Computed values

MgCuO2 (Cmme) was studied in r2SCAN meta-GGA, where its a-axis length equals 6.006 Å, its cell parameter along the b axis equals 8.242 Å, its unit-cell edge length c equals 3.012 Å, its crystallographic density D$_x$ equals 5.339 g/cm³ and its average nearest-neighbor distance equals 2.014 Å.
ZnNi$_5$ (Cmmm) (+3% axial strain in the [100] direction) was studied in DFT (PBEsol), where its a-axis length equals 3.608 Å, its cell parameter along the b axis equals 10.37 Å, its unit-cell edge length c equals 3.460 Å, its crystallographic density D$_x$ equals 9.205 g/cm³, its average nearest-neighbor distance equals 2.428 Å and its shortest Ni–neighbor distance in the first coordination shell equals 2.410 Å.
Cd5ZnS4Te2 (P3m1) was studied in DFT (PBEsol), where its a-axis length equals 4.212 Å, its unit-cell edge length c equals 20.88 Å, its crystallographic density D$_x$ equals 5.231 g/cm³ and its average nearest-neighbor distance equals 2.542 Å.
PbRu2S6 (P-31m) (at 2 GPa) was studied in r2SCAN meta-GGA, where its a-axis length equals 6.522 Å, its unit-cell edge length c equals 4.508 Å, its crystallographic density D$_x$ equals 6.017 g/cm³, its average nearest-neighbor distance equals 2.407 Å, its shortest Ru–neighbor distance in the first coordination shell equals 2.360 Å and its maximum distance from Ru to its first-shell neighbors equals 2.360 Å.
Within DFT (PBEsol), FeNi2Te4 (C2/m) is found to have an a-axis length of 12.24 Å, a cell parameter along the b axis of 3.870 Å, a unit-cell edge length c of 6.592 Å, a crystallographic density D$_x$ of 8.458 g/cm³, an average nearest-neighbor distance of 2.549 Å and a conventional unit cell angle β of 120.7 °.
Within r2SCAN meta-GGA, CaY2TiP4 (P2/m) is found to have an a-axis length of 6.699 Å, a cell parameter along the b axis of 3.902 Å, a unit-cell edge length c of 6.821 Å, a crystallographic density D$_x$ of 3.839 g/cm³, an average nearest-neighbor distance of 2.688 Å and a conventional unit cell angle β of 109.0 °.
Within r2SCAN meta-GGA, FeZn2Al6 (P-62m) (-0.5% biaxial strain in the (0001) plane) is found to have an a-axis length of 7.054 Å, a unit-cell edge length c of 3.018 Å, a crystallographic density D$_x$ of 4.449 g/cm³, an average nearest-neighbor distance of 2.512 Å, a shortest Fe–neighbor distance in the first coordination shell of 2.420 Å and a maximum distance from Fe to its first-shell neighbors of 2.567 Å.
Within r2SCAN meta-GGA, CdHg$_4$Se$_2$Te$_3$ (C2/m) is found to have an a-axis length of 13.98 Å, a cell parameter along the b axis of 4.160 Å, a unit-cell edge length c of 10.38 Å, a crystallographic density D$_x$ of 9.028 g/cm³, an average nearest-neighbor distance of 2.896 Å and a conventional unit cell angle β of 117.5 °.
Ga$_3$Al$_2$P$_4$As (R3m) was studied in HSE06 hybrid DFT, where its a-axis length equals 3.895 Å, its unit-cell edge length c equals 47.69 Å, its crystallographic density D$_x$ equals 3.672 g/cm³, its average nearest-neighbor distance equals 2.374 Å, its shortest Ga–neighbor distance in the first coordination shell equals 2.368 Å and its maximum distance from Ga to its first-shell neighbors equals 2.453 Å.
Within r2SCAN meta-GGA, NiO (Fm-3m) (remark: not the ground state) is found to have an a-axis length of 4.189 Å, a crystallographic density D$_x$ of 6.749 g/cm³, an average nearest-neighbor distance of 2.095 Å, a shortest Ni–neighbor distance in the first coordination shell of 2.095 Å and a maximum distance from Ni to its first-shell neighbors of 2.095 Å. In the lab, NiO (Fm-3m) shows a = 4.17 Å (cubic, 273 K) and a density of 6.809 g/cm³ (bunsenite, X-ray).
Ru$_3$Al$_2$Co$_7$ (P3m1) was studied in DFT (PBEsol), where its a-axis length equals 2.609 Å, its unit-cell edge length c equals 23.69 Å, its crystallographic density D$_x$ equals 9.150 g/cm³ and its average nearest-neighbor distance equals 2.458 Å.
Within HSE06 hybrid DFT, FrLiHgSe2 (I-4m2) is found to have an a-axis length of 4.435 Å, a unit-cell edge length c of 15.07 Å, a crystallographic density D$_x$ of 6.592 g/cm³ and an average nearest-neighbor distance of 2.925 Å.